| Compound | Symmetry | Case | measured | Method | Result |
|---|---|---|---|---|---|
| GdNiP | P63/mmc | Al substituting for Ni, 1 in 12 | - | r²SCAN | mean density of states in a window of roughly ±0.4 eV centred on EF 0.394 states/eV per atom; near-EF spin polarization 23.45 %; net spin magnetisation per cell 87.2 μB; maximum site-projected spin moment 7.180 μB |
| (11-20)-oriented CsBrF6 surface | R-3m, no. 166 | 5.8 Å thick | - | HSE06 | ionization potential 8.92 eV |
| Pt7Ag6 | R-3m, no. 166 | neutral vacant silver site (Va_{Ag}) (16-fold site), 52-site supercell, μ_Ag at the Ag-rich limit | - | r²SCAN | formation energy E_f 0.95 eV |
| Cs2RbTcO4 | I-42m, no. 121 | - | - | HSE06 | calculated electronic band gap 2.28 eV |
| I | P2/c, no. 13 | neutral interstitial copper (Cu_{i}), 32-atom simulation cell | undoped I2 (orthorhombic): band gap = 1.3 eV (approximate value) | rVV10 | calculated largest energy gap near the Fermi level 0.466 eV; calculated highest occupied to lowest unoccupied eigenvalue gap 0.000 eV |
| Ba2MgAu3Zn4 | P-4m2, no. 115 | neutral interstitial barium (Ba_{i}), 30-atom simulation cell | - | PBEsol | mean density of states in a window of roughly ±0.4 eV centred on EF 0.523 states/eV per atom |
| Au3GaAl2 | P21/m, no. 11 | neutral gold antisite on the gallium site (Au_{Ga}), 24-atom simulation cell | - | r²SCAN+D3(BJ)+SOC | mean density of states in a window of roughly ±0.4 eV centred on EF 0.271 states/eV per atom |
| Pd2In3 | P-3m1, no. 164 | palladium-site niobium (Nb_{Pd}), 1 out of 12 | - | WC | mean density of states in a window of roughly ±0.4 eV centred on EF 0.396 states/eV per atom |
| Sr2Ag3In6 | P31m, no. 157 | neutral vacant strontium site (Va_{Sr}), 33-atom simulation cell | - | r²SCAN | mean density of states in a window of roughly ±0.4 eV centred on EF 0.403 states/eV per atom |
| MgLa2YO | P4/mmm, no. 123 | neutral lanthanum antisite on the magnesium site (La_{Mg}), 40-atom simulation cell | - | HSE06 | mean density of states in a window of roughly ±0.4 eV centred on EF 0.680 states/eV per atom |
| MgZn7SeTe7 | Cm | neutral Te vacancy (site 7 of 7), 32-atom cell | - | r²SCAN | calculated largest energy gap near the Fermi level 1.656 eV; calculated highest occupied to lowest unoccupied eigenvalue gap 1.656 eV |
| Mo5CuAl2 | P-4m2, no. 115 | neutral vacant molybdenum site (Va_{Mo}) (next to 4 Al, 2 Cu and 8 Mo), 32-atom simulation cell | - | r²SCAN | avg. 1NN radial relaxation around the defect (+ outward, − inward) -0.013 Å; largest host-atom relaxation distance 0.123 Å |